First-principles data

r2SCAN with HSE06 band edges run on Mg2SiO4 (dimagnesium silicate) (#227), Si self-interstitial (remark: further charges may be stable) finished: number of unpaired electrons (q = +4) = 0.00, number of unpaired electrons (q = +2) = 0.00, number of unpaired electrons (q = +1) = 1, number of unpaired electrons (q = 0) = 0.00
r2SCAN with HSE06 band edges run on Ba3CdTa2O9 (barium cadmium tantalate) (#164), Ta-site vacancy finished: number of unpaired electrons (q = +1) = 0.00, number of unpaired electrons (q = 0) = 1, number of unpaired electrons (q = -1) = 0.00, number of unpaired electrons (q = -5) = 0.00